mBEEF gives CsKLiSb (P21/m) a m$_e$* of 0.55 m_e. TPSS predicts that rhombohedral In$_3$ScO$_6$ (R$\bar{3}$) (+5.4% [11$\bar{2}$0]/[0001] shear strain) has a m$_e$* of 0.25 m_e. PBEsol gives rhombohedral ordered Cd$_{0.5}$Zn$_{0.5}$S$_{0.5}$Se$_{0.5}$ (R3m) (+3.38% [1$\bar{1}$00]/[0001] shear strain) a m$_e$* of 0.10 m_e. PBEsol gives trigonal ordered Cd$_{0.5}$Zn$_{0.5}$BeS$_2$ (P3m1) a m$_e$* of 0.27 m_e.